Calculated properties

When a Si atom (bonded to 2 C and 2 N, and to O of the surface) of intact adsorbed SiMe2(NMe2)2 on adsorbate-free hexagonal La$_{2}$O$_{3}$(0001) (coverage 0.83 per nm²) is calculated with PBEsol ΔSCF on r2SCAN+rVV10 geometries (remark: its lab check passed, but had no case like this; a little less sure, as it converged slowly), the E$_{B}$(Si 2p3/2) (adsorbate-free surface E$_{vac}$ = 0, calibrated to one experimental line) is 104.95 eV.
We ran PBEsol ΔSCF on r2SCAN+rVV10 geometries on a surface O atom (bonded to 2 Al; accepting an H bond from N; 1.0 Å below the adsorbate-free surface's top heavy atom) beside reacted Ta(NtBu)(NEt2)3 (turned into C16H41N4Ta (with H2 from the slab, on O)) on amorphous Al2O3 with 7.2 OH per nm² (coverage 0.45 per nm²) (remark: its lab check passed, but had no case like this; one small patch, and a learned potential made the glass; the surface is metastable, as it has a lower form; other products may be lower) and found that its E$_{B}$(O 1s) (adsorbate-free surface E$_{vac}$ = 0, calibrated to one experimental line) is 534.57 eV and its ΔBE(O 1s) vs. the substrate peak is -1.47 eV.